First-principles data

formula & system & theory & remark & result \\
\hline
α-cristobalite SiO2(101) with 4.9 single silanols per nm² & C atom (bonded to 3 C and Y; one of 3 alike) of intact adsorbed Y(MeCp)3, coverage 0.61 per nm² & r2SCAN on r2SCAN+rVV10 geometries & - & Bader charge of C (ground state) -0.26 e; Bader charge of C (with the core hole, counting its charge) -1.28 e; adsorbate's gain of Bader electrons with the core hole (which overstates the charge transfer) 0.07 \\
pristine Ru(0001) & C atom (bonded to 3 H and C; C-C 1.52 Å; one of 2 alike) of intact adsorbed AlEt3, coverage 0.99 per nm² & r2SCAN on r2SCAN+rVV10 geometries & partly dissociated, with a bond stretched by over 18% & Bader charge of C (ground state) -0.01 e; Bader charge of C (with the core hole, counting its charge) -1.11 e; adsorbate's gain of Bader electrons with the core hole (which overstates the charge transfer) 0.54; range of the initial-state C 1s shifts over the like atoms (highest less lowest) 0.34 eV \\